monoclinic ZnCu2GeSeS2Te (space group Cm, No. 8) by DFT-HSE06 (remark: doubtful: it includes the strain energy of another functional's geometry) => energy of mixing from Cu2ZnGeS3Te and Cu2ZnGeSe3Te in the Cm structure 8.956 meV/atom